Calculated properties

- Au3PdLa3 (No. 44): DFT (r2SCAN) D(E_F) with spin-orbit interaction 0.73 per eV per atom